FeAlGe (P4$_2$/mmc, tetragonal) | r2SCAN | bulk modulus: 149 GPa
Bi$_2$RuTiO$_6$ (C2/m, monoclinic), P = 8 GPa | r2SCAN | longest distance from O to its first shell of neighbours: 1.988 Å | change in volume: -5.348 %
Cr$_2$NiAu (P4/mmm, tetragonal), +1.2% uniaxial deformation along [110] | rev-vdW-DF2 | density of states within about 0.4 eV of the Fermi level: 1.079 states/eV per atom | largest spin moment on one atom: 2.146 μB
Cr$_4$GaTe$_4$Se$_4$ (F$\bar{4}$3m, cubic), lattice parameters set to Mo$_4$GaTe$_4$Se$_4$ values | LDA (remark: doubtful: the smearing may have much effect on the result) | spin polarisation near the Fermi level: -10.88 % | largest spin moment on one atom: 0.195 μB
TcPdO$_4$ (P2$_1$/c, monoclinic), -1.5% isotropic strain within the (001) plane | TASK | density of states within about 0.4 eV of the Fermi level: 0.463 states/eV per atom
Sc$_2$Bi$_2$Sb$_2$Te$_9$ (Cm, monoclinic), P = 4 GPa | r²SCAN+D3(BJ) | hole mass (harmonic mean over directions): 0.155 m_e
Pb$_2$LiCuS$_2$F$_2$ (P$\bar{4}$m2, tetragonal) | r2SCAN | volume: 17.2 Å³/atom
Ba$_2$RuFeO$_6$ (Fm$\bar{3}$m, cubic), +0.75% uniaxial deformation along [111] | PET-OMat-S (machine-learned potential) | energy relative to the unstrained cell: 0.560 meV/atom | uniaxial stress, positive in tension: 1.751 GPa
Ti3VAl2N2 (P-6m2) | HSE06 | theoretical band gap: 0.00 eV
Sc3N (R-3c), -1.5% biaxial strain in the (10-10) plane | TPSS | density of states within about 0.2 eV of the Fermi level: 1.290 states/eV per atom
ordered Ga$_{0.5}$Al$_{0.5}$N (Pca2$_1$, orthorhombic) | LDA | volume: 10.7 Å³/atom
C$_{18}$H$_8$N$_4$Te$_2$ (C2/m, monoclinic), +1% isotropic strain within the (001) plane | HISS | theoretical band gap: 0.00 eV
AgAu$_3$Sn (C2/c, monoclinic) | PBEsol | lattice constant a: 5.043 Å | lattice constant b: 14.72 Å | lattice constant c: 5.096 Å | density: 15.04 g/cm³ | mean distance to the nearest neighbour: 2.894 Å | β of the conventional cell: 107.3 °
Ni$_2$PdSn$_4$ (R$\bar{3}$m, rhombohedral) | r2SCAN | theoretical band gap: 0.00 eV
Hf$_3$Sb$_2$ (R$\bar{3}$m, rhombohedral) | MACE-MPA-0 (machine-learned potential) | volume: 24.2 Å³/atom
Fe$_5$Ni$_4$Si$_3$ (Imm2, orthorhombic), Imm2-ordered, unlike-pair fraction 67% | PBEsol | volume: 10.8 Å³/atom
Nb$_2$Ge (I4/mcm, tetragonal) | LDA | density of states within about 0.2 eV of the Fermi level: 0.699 states/eV per atom
NaLaZr$_2$O$_6$ (Pmn2$_1$, orthorhombic) | PBEsol | volume: 13.3 Å³/atom
CdAt$_2$ (P6$_3$mc, hexagonal) | r²SCAN+rVV10 | hole mass (harmonic mean over directions): 0.583 m_e
magnesium orthotitanate (Imma, orthorhombic), -0.8% isotropic strain within the (010) plane | rigid-ion Morse (force field) | volume: 10.8 Å³/atom
FeCoAl (I4mm, tetragonal), lattice parameters set to FeCoGa values | r2SCAN (remark: doubtful) | orbital moment of the most magnetic element: 0.057 μB
SrW$_2$O$_6$ (C2/m, monoclinic) | r2SCAN | lattice constant a: 5.100 Å | lattice constant b: 8.844 Å | lattice constant c: 5.649 Å | density: 7.205 g/cm³ | mean distance to the nearest neighbour: 1.976 Å | β of the conventional cell: 94.27 °
Ti$_2$Se (P6$_3$/mmc, hexagonal), lattice parameters set to Hf$_2$Se values | HSEsol | theoretical band gap: 0.00 eV
Sn3Cu2AgS8 (R-3m) | PET-OMat-S (machine-learned potential) | volume: 22.2 Å³/atom